Calculated properties

rSCAN gives MnCaF$_{6}$ [P312] a net magnetic moment μ of 0.38 μ_B/atom. DFT-HSE06 predicts that SrMnPb [P4/nmm] (on the lattice of SrMnGe) has a net magnetic moment μ of 1.26 μ_B/atom. DFT-HSE06 gives NiCo$_{2}$Ge [P4/mmm] a net magnetic moment μ of 1.09 μ_B/atom. GAM gives MnCs$_{2}$F$_{2}$Br$_{4}$ [I4/mmm] (lattice parameters set to Cs$_{2}$MnF$_{2}$Cl$_{4}$ values) a net magnetic moment μ of 0.34 μ_B/atom. DFT-r2SCAN gives CoNi2Ga [P4/mmm] (-3% biaxial strain in the (001) plane) a net magnetic moment μ of 0.55 μ_B/atom. DFT-HSE06 predicts that MnK$_{2}$Se$_{2}$ [Ibam] (remark: not the ground state) has a net magnetic moment μ of 1.00 μ_B/atom. DFT-HSE06 gives FeRb$_{2}$Br$_{5}$ [I4mm] (remark: not the ground state) a net magnetic moment μ of 0.62 μ_B/atom. vdW-DF2 gives RhNaRbF$_{6}$ [P312] a net magnetic moment μ of 0.11 μ_B/atom. LAK gives V9O17 [P-1] (+1.5% biaxial strain in the (001) plane) a net magnetic moment μ of 0.42 μ_B/atom. SCAN+rVV10 predicts that PdMnSeS$_{3}$ [Cm] (+1.6% [010] uniaxial strain, lateral dimensions fixed) has a net magnetic moment μ of 0.49 μ_B/atom. LDA+U predicts that FeCaTeO$_{6}$ [P312] (spiral order, spins rotating in 120° steps) has a net magnetic moment μ of 0.00 μ_B/atom. TASK predicts that Fe$_{3}$B$_{2}$ [P4/mbm] (at 6 gigapascals) has a net magnetic moment μ of 1.44 μ_B/atom. v2-sregTM predicts that Sn2MnTe4 [R-3m] (on the lattice of Ge2MnTe4) has a net magnetic moment μ of 0.54 μ_B/atom. DFT-r2SCAN predicts that PdCo [R$\bar{3}$m] (at 10 gigapascals) has a net magnetic moment μ of 1.12 μ_B/atom. In the lab, PdCo (phase not stated) at ambient pressure shows a saturation moment per atom of 1.16 μB. DFT-HSE06 gives NpGe$_{3}$ [P4/mmm] a net magnetic moment μ of 0.00 μ_B/atom. DFT-r2SCAN predicts that AlPt$_{12}$Mo$_{3}$ [P4/mmm] (lattice parameters set to Cr$_{3}$Pt$_{12}$Al values) has a net magnetic moment μ of 0.34 μ_B/atom. MN15-L predicts that Ru$_{2}$ScLaO$_{6}$ [R3] has a net magnetic moment μ of 0.20 μ_B/atom. DFT-HSE06 gives GeMoF$_{6}$ [R$\bar{3}$] a net magnetic moment μ of 0.25 μ_B/atom. MS-PBEl predicts that Fe4IrGa5 [P4/mmm] has a net magnetic moment μ of 0.33 μ_B/atom. DFT-HSE06 gives Ni$_{2}$Pt$_{2}$Co$_{3}$Ru [P$\bar{4}$m2] (at 4 gigapascals) a net magnetic moment μ of 1.34 μ_B/atom. DFT-PBEsol predicts that Co$_{3}$NbGe$_{2}$ [P6$_{3}$/mmc] has a net magnetic moment μ of 0.03 μ_B/atom. LAK predicts that V$_{2}$MgSe$_{4}$ [Fd$\bar{3}$m] has a net magnetic moment μ of 0.57 μ_B/atom. DFT-PBEsol gives Zn$_{6}$Pd$_{2}$Cr [C2/m] (lattice parameters set to CrPd$_{2}$Au$_{6}$ values) a net magnetic moment μ of 0.44 μ_B/atom. HISS gives TiCu3 [Pm-3m] (on the lattice of TiPd3) a net magnetic moment μ of 0.65 μ_B/atom.